formula & symmetry & system & functional & remark & quadrupole coupling eQVzz/h of ⁸⁷Sr [MHz] & net spin on the atom (in its Voronoi cell) [electrons] \\
\hline
HfZrO4 & Pc & Sr on Hf's site next to a vacancy of O, polar orthorhombic phase, Hf and Zr in alternate (001) planes, charge +1, spin 1/2, on the O site with 2 Hf and 1 Zr at a mean 2.11 Å, about C1 symmetry, nucleus: Sr with 7 O at 2.30 to 2.72 Å, part of the defect, 2.65 Å from the atom with the most spin & DD-PBE0 on HSE06 geometries & this charge is never the stable one & -120 & 0.007 \\